Computed values

| compound | space group | method | result |
|---|---|---|---|
| MoFeB | Pnma | r2SCAN with spin–orbit coupling | Fe orbital moment for magnetization along [0.80 0 1] 0.050 μ_B |
| YCo4Si2 | P42/mnm | r2SCAN with spin–orbit coupling | orbital magnetic moment of yttrium with spins along c -0.014 μ_B; orbital magnetic moment of silicon with spins along c -0.003 μ_B; local orbital moment on Y for spin quantisation along the a axis -0.009 μ_B; local orbital moment on Si for spin quantisation along the a axis -0.002 μ_B |
| CrMn2Pt9 | P4/mmm | r2SCAN with spin–orbit coupling | orbital magnetic moment of chromium with spins along c 0.097 μ_B; orbital magnetic moment of manganese with spins along c 0.029 μ_B |
| BaLaZnRuO₆ | I-4 | r2SCAN with spin–orbit coupling | Ru orbital moment for magnetization along [1 −0.79 0] -0.013 μ_B; Ru orbital moment for magnetization along [0.79 1 0] -0.012 μ_B |